First-principles data

crystal & system & functional & remark & ⁶⁷Zn Fermi contact coupling constant [MHz] & smallest-magnitude principal value of the ⁶⁷Zn hyperfine tensor [MHz] & ⁶⁷Zn HFC tensor principal value of intermediate magnitude [MHz] & zinc-67 principal hyperfine parameter A of largest magnitude [MHz] \\
\hline
amorphous InGaZnO4 of low density (4.75 g/cm³) & Zn atom (neighbours O at 1.90, 1.94, 2.03 and 2.04 Å; nearest metal In at 2.87 Å; 4.36 Å from the defect) at an O vacancy holding two H (charge +1; as two H on metals; the missing O was bonded to 2 In and 1 Ga; nearest metals Ga at 1.7 Å, In at 2.0 Å, In at 2.4 Å, Ga at 3.3 Å and Zn at 3.9 Å) & LAK on r2SCAN geometries & a learned potential made the glass; the structure isn't a minimum in HSE06; the isotropic part lacks core polarization; this form is never the stable one in HSE06 & 11.7 & 10.6 & 10.8 & 13.7 \\
amorphous multicomponent oxide with In, Ga and Zn cations in a mole ratio of 1:1:2 & Zn atom (neighbours O at 1.94, 1.99, 2.07 and 2.08 Å; H at 1.86 Å; nearest metal Zn at 2.90 Å; 1.86 Å from the defect) at an O vacancy holding two H (charge +1; as two H on metals; the missing O was bonded to 1 Ga and 2 Zn; nearest metals Ga at 1.9 Å, Zn at 2.0 Å, Zn at 2.2 Å, Zn at 3.2 Å and Ga at 3.3 Å) & LAK on r2SCAN geometries & a learned potential made the glass; the structure isn't a minimum in HSE06; the isotropic part lacks core polarization; this form is never the stable one in HSE06 & -28.7 & -16.4 & -31.8 & -37.9 \\
amorphous Ga-Zn oxide (Ga:Zn = 1:1) & Zn atom (neighbours O at 1.98, 1.99 and 2.02 Å; H at 1.93 Å; nearest metal Ga at 2.92 Å; 1.77 Å from the defect) at an O vacancy holding one H (charge 0; as H on metal; the missing O was bonded to 2 Ga and 1 Zn; nearest metals Zn at 1.8 Å, Ga at 1.9 Å, Ga at 2.1 Å, Zn at 3.4 Å and Ga at 3.5 Å) & LAK on r2SCAN geometries & not checked against measurements; a learned potential made the glass; the isotropic part lacks core polarization; this form is never the stable one in HSE06 & 55.4 & 50.3 & 51.5 & 64.6 \\
amorphous ternary oxide containing gallium and zinc in a mole ratio of 1 to 5 & Zn atom (neighbours O at 1.91, 1.92 and 1.97 Å; nearest metal Ga at 2.76 Å; 1.77 Å from the defect) at an O vacancy (charge +1; the missing O was bonded to 2 Ga and 1 Zn; nearest metals Ga at 1.6 Å, Zn at 1.8 Å, Ga at 2.1 Å, Zn at 3.4 Å and Zn at 3.4 Å) & r²SCAN & not checked against measurements; a learned potential made the glass; the isotropic part lacks core polarization; this form is never the stable one in HSE06 & 48.7 & 35.1 & 42.9 & 68.1 \\